Simulation summary

crystal & system & method & remark & result \\
\hline
the gas-phase ligand exchange SiBr2(CH3)2 + Al(CH3)3 → SiBr(CH3)3 + Al(CH3)2Br & - & PW6B95-D3(BJ)//ωB97X-D3(BJ) & not checked against measurements & ΔH_rxn at 298 K -79.3 kJ/mol \\
gas-phase abstraction Pt(MeCp)(CH3)3 + F → Pt(MeCp)(CH2)(CH3)2 + HF & - & r²SCAN-D4//ωB97X-D3(BJ) & the same calculation in ωB97M-V missed its lab check on transition metals' reaction enthalpies & ΔH_rxn at 298 K -160.6 kJ/mol \\
gas-phase ligand exchange Ir(acac)(cod) + AlCl3 → Ir(cod)Cl + Al(acac)Cl2 & acac: acetylacetonate, cod: 1,5-cyclooctadiene & ωB97M-V//ωB97X-D3(BJ) & not checked against measurements & ΔH_rxn at 298 K -66.4 kJ/mol; ΔG of reaction at 100 °C and 1 bar -74.0 kJ/mol; ΔG of reaction at 200 °C and 1 bar -75.9 kJ/mol; ΔG of reaction at 300 °C and 1 bar -77.8 kJ/mol; ΔG of reaction at 400 °C and 1 bar -79.6 kJ/mol \\
bimolecular gas-phase exchange WH2Cl3 + BH3 → WH3Cl2 + BH2Cl & - & ωB97M-V//ωB97X-D3(BJ) & not checked against measurements; a structure keeps a stray imaginary mode; strong spin-orbit coupling is left out & ΔH_rxn at 298 K 2.8 kJ/mol; ΔG of reaction at 100 °C and 1 bar 0.7 kJ/mol; ΔG of reaction at 200 °C and 1 bar -0.4 kJ/mol; ΔG of reaction at 300 °C and 1 bar -1.6 kJ/mol; ΔG of reaction at 400 °C and 1 bar -2.8 kJ/mol \\
gas-phase protolysis WH2Cp2 + (CH3)3CNH2 → WH((CH3)3CNH)Cp2 + H2 & - & r²SCAN-D4//ωB97X-D3(BJ) & the same calculation in ωB97M-V missed its lab check on transition metals' reaction enthalpies & ΔH_rxn at 298 K 50.8 kJ/mol \\
vapor-phase conversion of RhCl(CO) into RhCl3(CO) via Cl2 oxidative addition & - & ωB97M-V//ωB97X-D3(BJ) & this method missed its lab check on transition metals' reaction enthalpies & ΔH_rxn at 298 K -184.4 kJ/mol; ΔG of reaction at 100 °C and 1 bar -131.6 kJ/mol; ΔG of reaction at 200 °C and 1 bar -117.2 kJ/mol; ΔG of reaction at 300 °C and 1 bar -103.0 kJ/mol; ΔG of reaction at 400 °C and 1 bar -88.8 kJ/mol \\
bimolecular gas-phase exchange BBr3 + AlI3 → BBr2I + AlBrI2 & - & CCSD(T)//ωB97X-D3(BJ) & not checked against measurements & ΔH_rxn at 298 K 4.6 kJ/mol \\
bimolecular gas-phase exchange RuOF4 + SiH2Cl2 → RuH(O)F3 + SiHCl2F & - & PW6B95-D3(BJ)//ωB97X-D3(BJ) & not checked against measurements; a species has a lower, rearranged form & ΔH_rxn at 298 K -177.7 kJ/mol \\